Simulation summary

r²SCAN+rVV10 predicts that tetragonal Tl2CdGeSe4 in I-42m has a magnetization M of 0.0 Bohr magnetons per atom.